Calculations on P substituting for S in NbMoSSe3 [Pmm2] (1 in 4) with MS0 yield a density of electronic states g(E) within roughly 0.4 eV on either side of the Fermi level of 0.470 states/eV per atom.